tetragonal LiYF$_{4}$ by r2SCAN+rVV10 -> total magnetic moment per atom 0.00 μ_B/atom
AsCl5 in Pmmn by r2SCAN -> volume 30.0 Å3/atom